Computed values

WHCl5(a) → WCl5(a) + H(a) on the W(110) facet
functional: rev-vdW-DF2
remark: the saddle is mainly another motion than the bond's breaking
breaking W-H bond distance at the TS: 1.83 Å
modulus of the imaginary harmonic frequency of the transition structure on a rigid slab: 250 cm-1
net Bader charge of the adsorbate at the transition state: -1.87 e
change in forward activation energy on including zero-point energy: -0.03 eV